* gas-phase silylation Sc(Me-amd)Cp2 + Si2H6 → Sc(SiH3)Cp2 + SiH3N(C(CH3)(NCH3))(CH3), Me-amd: N,N'-dimethylacetamidinate: transition-state theory with Eckart tunneling on PBE0-D3(BJ)//ωB97X-D3(BJ) (remark: not checked against measurements; part of the path wasn't followed, so the barrier may be higher) log10 of the rate constant in cm³ molecule⁻¹ s⁻¹ (100 °C, high-pressure limit) -29.1, log10 of the rate constant in cm³ molecule⁻¹ s⁻¹ (200 °C, high-pressure limit) -26.6, log10 of the rate constant in cm³ molecule⁻¹ s⁻¹ (300 °C, high-pressure limit) -24.9, log10 of the rate constant in cm³ molecule⁻¹ s⁻¹ (400 °C, high-pressure limit) -23.7
* gas-phase protolysis MnCp2 + HBr → MnCpBr + CpH: transition-state theory with Eckart tunneling on ωB97M-V//ωB97X-D3(BJ) (remark: this method missed its lab check on rates; a ground state's spin is unsure) log10 of the rate constant in cm³ molecule⁻¹ s⁻¹ (100 °C, high-pressure limit) -15.3, log10 of the rate constant in cm³ molecule⁻¹ s⁻¹ (200 °C, high-pressure limit) -14.8, log10 of the rate constant in cm³ molecule⁻¹ s⁻¹ (300 °C, high-pressure limit) -14.5, log10 of the rate constant in cm³ molecule⁻¹ s⁻¹ (400 °C, high-pressure limit) -14.2
* homogeneous gas reaction in which WH2(CH3)4 and SiH4 swap ligands to yield WH3(CH3)3 and SiH3CH3: transition-state theory with Eckart tunneling on r²SCAN-D4//ωB97X-D3(BJ) (remark: not checked against measurements; part of the path wasn't followed, so the barrier may be higher) log10 of the rate constant in cm³ molecule⁻¹ s⁻¹ (100 °C, high-pressure limit) -21.2, log10 of the rate constant in cm³ molecule⁻¹ s⁻¹ (200 °C, high-pressure limit) -19.8, log10 of the rate constant in cm³ molecule⁻¹ s⁻¹ (300 °C, high-pressure limit) -18.9, log10 of the rate constant in cm³ molecule⁻¹ s⁻¹ (400 °C, high-pressure limit) -18.2
* the gas-phase protolysis In(CH3)3 + (CH3)3CNH2 → In((CH3)3CNH)(CH3)2 + CH4: transition-state theory with Eckart tunneling on PBE0-D3(BJ)//ωB97X-D3(BJ) (remark: the same calculation in ωB97M-V missed its lab check on rates) log10 of the rate constant in cm³ molecule⁻¹ s⁻¹ (100 °C, high-pressure limit) -22.9, log10 of the rate constant in cm³ molecule⁻¹ s⁻¹ (200 °C, high-pressure limit) -21.5, log10 of the rate constant in cm³ molecule⁻¹ s⁻¹ (300 °C, high-pressure limit) -20.5, log10 of the rate constant in cm³ molecule⁻¹ s⁻¹ (400 °C, high-pressure limit) -19.7
* vapor-phase conversion of Ti(CH3)Cl3 and NH2 into Ti(CH2)Cl3 and NH3 by an abstraction mechanism: transition-state theory with Eckart tunneling on CCSD(T)//ωB97X-D3(BJ) (remark: not checked against measurements; its basis overbinds saddles with such heavy atoms, so the barrier is probably too low) log10 of the rate constant in cm³ molecule⁻¹ s⁻¹ (100 °C, high-pressure limit) -16.2, log10 of the rate constant in cm³ molecule⁻¹ s⁻¹ (200 °C, high-pressure limit) -15.6, log10 of the rate constant in cm³ molecule⁻¹ s⁻¹ (300 °C, high-pressure limit) -15.2, log10 of the rate constant in cm³ molecule⁻¹ s⁻¹ (400 °C, high-pressure limit) -14.8
* gas-phase reaction Ru(C2H5)Cp(CO)2 + Si(CH3)(OSiH3)3 → Ru(C2H5)(CH3)(CO)2 + Si(OSiH3)3(cyclo[CHCHCHCHCH]), second reactant: a molecular model of a methyl; surface modeled: a low-k organosilicate: transition-state theory with Eckart tunneling on PW6B95-D3(BJ)//ωB97X-D3(BJ) (remark: not checked against measurements; another of the model's groups binds in the highest saddle, which may lie too low; part of the path wasn't followed, so the barrier may be higher) log10 of the rate constant in cm³ molecule⁻¹ s⁻¹ (100 °C, high-pressure limit) -53.9, log10 of the rate constant in cm³ molecule⁻¹ s⁻¹ (200 °C, high-pressure limit) -46.2, log10 of the rate constant in cm³ molecule⁻¹ s⁻¹ (300 °C, high-pressure limit) -41.1, log10 of the rate constant in cm³ molecule⁻¹ s⁻¹ (400 °C, high-pressure limit) -37.5
* gas-phase conversion of Ni(CH2CHCH2)2 to Ni(CH2CHCH2)(CH3S) via protonolysis by CH3SH with release of CH3CHCH2: transition-state theory with Eckart tunneling on ωB97M-V//ωB97X-D3(BJ) (remark: this method missed its lab check on rates) log10 of the rate constant in cm³ molecule⁻¹ s⁻¹ (100 °C, high-pressure limit) -19.9, log10 of the rate constant in cm³ molecule⁻¹ s⁻¹ (200 °C, high-pressure limit) -18.8, log10 of the rate constant in cm³ molecule⁻¹ s⁻¹ (300 °C, high-pressure limit) -18.0, log10 of the rate constant in cm³ molecule⁻¹ s⁻¹ (400 °C, high-pressure limit) -17.4
* gas-phase protolysis WHCp2Cl + HCl → WCp2Cl2 + H2: transition-state theory with Eckart tunneling on ωB97M-V//ωB97X-D3(BJ) (remark: this method missed its lab check on rates) log10 of the rate constant in cm³ molecule⁻¹ s⁻¹ (100 °C, high-pressure limit) -32.4, log10 of the rate constant in cm³ molecule⁻¹ s⁻¹ (200 °C, high-pressure limit) -28.2, log10 of the rate constant in cm³ molecule⁻¹ s⁻¹ (300 °C, high-pressure limit) -25.5, log10 of the rate constant in cm³ molecule⁻¹ s⁻¹ (400 °C, high-pressure limit) -23.5
* gas-phase conversion of Sn(NH2)Cl3 to Sn(NH2)2Cl2 via protonolysis by NH3 with release of HCl: transition-state theory with Eckart tunneling on PW6B95-D3(BJ)//ωB97X-D3(BJ) (remark: the same calculation in ωB97M-V missed its lab check on rates) log10 of the rate constant in cm³ molecule⁻¹ s⁻¹ (100 °C, high-pressure limit) -20.8, log10 of the rate constant in cm³ molecule⁻¹ s⁻¹ (200 °C, high-pressure limit) -19.3, log10 of the rate constant in cm³ molecule⁻¹ s⁻¹ (300 °C, high-pressure limit) -18.3, log10 of the rate constant in cm³ molecule⁻¹ s⁻¹ (400 °C, high-pressure limit) -17.6
* gas-phase conversion of ZrCl4 to ZrBrCl3 via protonolysis by HBr with release of HCl: transition-state theory with Eckart tunneling on ωB97M-V//ωB97X-D3(BJ) (remark: this method missed its lab check on rates) log10 of the rate constant in cm³ molecule⁻¹ s⁻¹ (100 °C, high-pressure limit) -16.9, log10 of the rate constant in cm³ molecule⁻¹ s⁻¹ (200 °C, high-pressure limit) -16.0, log10 of the rate constant in cm³ molecule⁻¹ s⁻¹ (300 °C, high-pressure limit) -15.4, log10 of the rate constant in cm³ molecule⁻¹ s⁻¹ (400 °C, high-pressure limit) -14.9
* gas-phase ligand-exchange reaction Hf(N(CH3)2)4 + SiH2Cl2 → Hf(N(CH3)2)3Cl + SiH2ClN(CH3)2: transition-state theory with Eckart tunneling on PBE0-D3(BJ)//ωB97X-D3(BJ) (remark: not checked against measurements; a far lower saddle may exist; overstated, as the saddle lies below the reactants) log10 of the rate constant in cm³ molecule⁻¹ s⁻¹ (100 °C, high-pressure limit) -11.1, log10 of the rate constant in cm³ molecule⁻¹ s⁻¹ (200 °C, high-pressure limit) -12.2, log10 of the rate constant in cm³ molecule⁻¹ s⁻¹ (300 °C, high-pressure limit) -12.9, log10 of the rate constant in cm³ molecule⁻¹ s⁻¹ (400 °C, high-pressure limit) -13.3
* vapor-phase oxidative addition (OA) step Ru(CH2CHCHCH2)(CO)2 + H2O → RuH(CH2CHCHCH2)(OH)(CO)2: transition-state theory with Eckart tunneling on PBE0-D3(BJ)//ωB97X-D3(BJ) (remark: the same calculation in ωB97M-V missed its lab check on rates; part of the path wasn't followed, so the barrier may be higher; may be far slower at low pressure) log10 of the rate constant in cm³ molecule⁻¹ s⁻¹ (100 °C, high-pressure limit) -28.2, log10 of the rate constant in cm³ molecule⁻¹ s⁻¹ (200 °C, high-pressure limit) -25.2, log10 of the rate constant in cm³ molecule⁻¹ s⁻¹ (300 °C, high-pressure limit) -23.1, log10 of the rate constant in cm³ molecule⁻¹ s⁻¹ (400 °C, high-pressure limit) -21.7
* gas-phase protolytic ligand exchange between Al(CH3)2Cl and HN(CH3)2 forming Al(N(CH3)2)(CH3)Cl and CH4: transition-state theory with Eckart tunneling on r²SCAN-D4//ωB97X-D3(BJ) (remark: the same calculation in ωB97M-V missed its lab check on rates) log10 of the rate constant in cm³ molecule⁻¹ s⁻¹ (100 °C, high-pressure limit) -13.8, log10 of the rate constant in cm³ molecule⁻¹ s⁻¹ (200 °C, high-pressure limit) -14.0, log10 of the rate constant in cm³ molecule⁻¹ s⁻¹ (300 °C, high-pressure limit) -14.1, log10 of the rate constant in cm³ molecule⁻¹ s⁻¹ (400 °C, high-pressure limit) -14.1
* the gas-phase abstraction Ti(CH3)Cl3 + CH3 → Ti(CH2)Cl3 + CH4: transition-state theory with Eckart tunneling on PW6B95-D3(BJ)//ωB97X-D3(BJ) (remark: not checked against measurements) log10 of the rate constant in cm³ molecule⁻¹ s⁻¹ (100 °C, high-pressure limit) -15.7, log10 of the rate constant in cm³ molecule⁻¹ s⁻¹ (200 °C, high-pressure limit) -15.3, log10 of the rate constant in cm³ molecule⁻¹ s⁻¹ (300 °C, high-pressure limit) -14.9, log10 of the rate constant in cm³ molecule⁻¹ s⁻¹ (400 °C, high-pressure limit) -14.6
* the gas-phase protolysis Ga(C2H5)3 + HBr → Ga(C2H5)2Br + C2H6: transition-state theory with Eckart tunneling on PBE0-D3(BJ)//ωB97X-D3(BJ) (remark: the same calculation in ωB97M-V missed its lab check on rates) log10 of the rate constant in cm³ molecule⁻¹ s⁻¹ (100 °C, high-pressure limit) -12.7, log10 of the rate constant in cm³ molecule⁻¹ s⁻¹ (200 °C, high-pressure limit) -12.8, log10 of the rate constant in cm³ molecule⁻¹ s⁻¹ (300 °C, high-pressure limit) -12.9, log10 of the rate constant in cm³ molecule⁻¹ s⁻¹ (400 °C, high-pressure limit) -12.9
* homogeneous gas reaction in which ZrH2F2 and SiH4 swap ligands to yield ZrH3F and SiH3F: transition-state theory with Eckart tunneling on PBE0-D3(BJ)//ωB97X-D3(BJ) (remark: not checked against measurements) log10 of the rate constant in cm³ molecule⁻¹ s⁻¹ (100 °C, high-pressure limit) -27.0, log10 of the rate constant in cm³ molecule⁻¹ s⁻¹ (200 °C, high-pressure limit) -24.1, log10 of the rate constant in cm³ molecule⁻¹ s⁻¹ (300 °C, high-pressure limit) -22.2, log10 of the rate constant in cm³ molecule⁻¹ s⁻¹ (400 °C, high-pressure limit) -20.8
* the gas-phase silylation RhCl3 + SiHCl3 → Rh(SiCl3)Cl2 + HCl: transition-state theory with Eckart tunneling on PW6B95-D3(BJ)//ωB97X-D3(BJ) (remark: not checked against measurements; a ground state's spin is unsure; overstated, as the saddle lies below the reactants) log10 of the rate constant in cm³ molecule⁻¹ s⁻¹ (100 °C, high-pressure limit) -9.6, log10 of the rate constant in cm³ molecule⁻¹ s⁻¹ (200 °C, high-pressure limit) -9.6, log10 of the rate constant in cm³ molecule⁻¹ s⁻¹ (300 °C, high-pressure limit) -10.0, log10 of the rate constant in cm³ molecule⁻¹ s⁻¹ (400 °C, high-pressure limit) -10.5
* gas-phase protolysis RhCp(CO)2 + CH3C(O)OH → Rh(CH3C(O)O)(CO)2 + CpH: transition-state theory with Eckart tunneling on PBE0-D3(BJ)//ωB97X-D3(BJ) (remark: the same calculation in ωB97M-V missed its lab check on rates; part of the path wasn't followed, so the barrier may be higher) log10 of the rate constant in cm³ molecule⁻¹ s⁻¹ (100 °C, high-pressure limit) -26.7, log10 of the rate constant in cm³ molecule⁻¹ s⁻¹ (200 °C, high-pressure limit) -24.4, log10 of the rate constant in cm³ molecule⁻¹ s⁻¹ (300 °C, high-pressure limit) -22.8, log10 of the rate constant in cm³ molecule⁻¹ s⁻¹ (400 °C, high-pressure limit) -21.6
* gas-phase protolysis Ru(MeCp)2 + N2H4 → Ru(NH2NH)(MeCp) + MeCpH, MeCpH: 1-methylcyclopentadiene: transition-state theory with Eckart tunneling on PW6B95-D3(BJ)//ωB97X-D3(BJ) (remark: the same calculation in ωB97M-V missed its lab check on rates; part of the path wasn't followed, so the barrier may be higher) log10 of the rate constant in cm³ molecule⁻¹ s⁻¹ (100 °C, high-pressure limit) -43.3, log10 of the rate constant in cm³ molecule⁻¹ s⁻¹ (200 °C, high-pressure limit) -37.3, log10 of the rate constant in cm³ molecule⁻¹ s⁻¹ (300 °C, high-pressure limit) -33.3, log10 of the rate constant in cm³ molecule⁻¹ s⁻¹ (400 °C, high-pressure limit) -30.4
* gas-phase conversion of Ga(C2H5)2(CH3O) to Ga(C2H5)(CH3O)2 via protonolysis by CH3OH with release of C2H6: transition-state theory with Eckart tunneling on PW6B95-D3(BJ)//ωB97X-D3(BJ) (remark: the same calculation in ωB97M-V missed its lab check on rates) log10 of the rate constant in cm³ molecule⁻¹ s⁻¹ (100 °C, high-pressure limit) -21.7, log10 of the rate constant in cm³ molecule⁻¹ s⁻¹ (200 °C, high-pressure limit) -20.3, log10 of the rate constant in cm³ molecule⁻¹ s⁻¹ (300 °C, high-pressure limit) -19.3, log10 of the rate constant in cm³ molecule⁻¹ s⁻¹ (400 °C, high-pressure limit) -18.6
* the gas-phase protolysis RuCl4 + N2H4 → Ru(NH2NH)Cl3 + HCl: transition-state theory with Eckart tunneling on r²SCAN-D4//ωB97X-D3(BJ) (remark: the same calculation in ωB97M-V missed its lab check on rates; in ωB97M-V at 300 °C it's limited by collisions, so only an upper bound; a ground state's spin is unsure; needs a change of spin, so may be far slower; overstated, as the saddle lies below the reactants) log10 of the rate constant in cm³ molecule⁻¹ s⁻¹ (100 °C, triplet path, high-pressure limit) -9.4, log10 of the rate constant in cm³ molecule⁻¹ s⁻¹ (200 °C, triplet path, high-pressure limit) -9.3, log10 of the rate constant in cm³ molecule⁻¹ s⁻¹ (300 °C, triplet path, high-pressure limit) -9.3, log10 of the rate constant in cm³ molecule⁻¹ s⁻¹ (400 °C, triplet path, high-pressure limit) -9.3
* vapor-phase SiHCl insertion into a bond of SiH2Cl2 producing SiH2ClSiHCl2: transition-state theory with Eckart tunneling on PBE0-D3(BJ)//ωB97X-D3(BJ) (remark: the same calculation in ωB97M-V missed its lab check on rates; overstated, as the saddle lies below the reactants; may be far slower at low pressure) log10 of the rate constant in cm³ molecule⁻¹ s⁻¹ (100 °C, high-pressure limit) -11.4, log10 of the rate constant in cm³ molecule⁻¹ s⁻¹ (200 °C, high-pressure limit) -12.0, log10 of the rate constant in cm³ molecule⁻¹ s⁻¹ (300 °C, high-pressure limit) -12.4, log10 of the rate constant in cm³ molecule⁻¹ s⁻¹ (400 °C, high-pressure limit) -12.6
* homogeneous gas reaction in which PtH(CH3)(CO)2 and BH3 swap ligands to yield PtH2(CO)2 and BH2CH3: transition-state theory with Eckart tunneling on PW6B95-D3(BJ)//ωB97X-D3(BJ) (remark: not checked against measurements; overstated, as the saddle lies below the reactants) log10 of the rate constant in cm³ molecule⁻¹ s⁻¹ (100 °C, high-pressure limit) -14.0, log10 of the rate constant in cm³ molecule⁻¹ s⁻¹ (200 °C, high-pressure limit) -13.9, log10 of the rate constant in cm³ molecule⁻¹ s⁻¹ (300 °C, high-pressure limit) -13.8, log10 of the rate constant in cm³ molecule⁻¹ s⁻¹ (400 °C, high-pressure limit) -13.7
* vapor-phase SiF2 insertion into a bond of BBr3 producing BBr2SiBrF2: transition-state theory with Eckart tunneling on PW6B95-D3(BJ)//ωB97X-D3(BJ) (remark: the same calculation in ωB97M-V missed its lab check on rates; may be far slower at low pressure) log10 of the rate constant in cm³ molecule⁻¹ s⁻¹ (100 °C, high-pressure limit) -14.8, log10 of the rate constant in cm³ molecule⁻¹ s⁻¹ (200 °C, high-pressure limit) -14.7, log10 of the rate constant in cm³ molecule⁻¹ s⁻¹ (300 °C, high-pressure limit) -14.5, log10 of the rate constant in cm³ molecule⁻¹ s⁻¹ (400 °C, high-pressure limit) -14.4
* the gas-phase ligand exchange Nb(N(CH3)2)5 + BH3 → NbH(N(CH3)2)4 + BH2N(CH3)2: transition-state theory with Eckart tunneling on ωB97M-V//ωB97X-D3(BJ) (remark: not checked against measurements; in ωB97M-V at 300 °C it's limited by collisions, so only an upper bound; overstated, as the saddle lies below the reactants) log10 of the rate constant in cm³ molecule⁻¹ s⁻¹ (100 °C, high-pressure limit) -9.2, log10 of the rate constant in cm³ molecule⁻¹ s⁻¹ (200 °C, high-pressure limit) -9.2, log10 of the rate constant in cm³ molecule⁻¹ s⁻¹ (300 °C, high-pressure limit) -9.1, log10 of the rate constant in cm³ molecule⁻¹ s⁻¹ (400 °C, high-pressure limit) -9.1
* vapor-phase conversion of WOF4 and SiCl3 into WOF3 and SiCl3F by an abstraction mechanism: transition-state theory with Eckart tunneling on PBE0-D3(BJ)//ωB97X-D3(BJ) (remark: not checked against measurements; strong spin-orbit coupling is left out) log10 of the rate constant in cm³ molecule⁻¹ s⁻¹ (100 °C, high-pressure limit) -18.2, log10 of the rate constant in cm³ molecule⁻¹ s⁻¹ (200 °C, high-pressure limit) -17.5, log10 of the rate constant in cm³ molecule⁻¹ s⁻¹ (300 °C, high-pressure limit) -17.0, log10 of the rate constant in cm³ molecule⁻¹ s⁻¹ (400 °C, high-pressure limit) -16.6
* gas-phase protonolysis SiH(CH3)2(N(CH3)2) + H2 → SiH2(CH3)(N(CH3)2) + CH4: transition-state theory with Eckart tunneling on PW6B95-D3(BJ)//ωB97X-D3(BJ) (remark: the same calculation in ωB97M-V missed its lab check on rates) log10 of the rate constant in cm³ molecule⁻¹ s⁻¹ (100 °C, high-pressure limit) -49.0, log10 of the rate constant in cm³ molecule⁻¹ s⁻¹ (200 °C, high-pressure limit) -41.5, log10 of the rate constant in cm³ molecule⁻¹ s⁻¹ (300 °C, high-pressure limit) -36.5, log10 of the rate constant in cm³ molecule⁻¹ s⁻¹ (400 °C, high-pressure limit) -33.0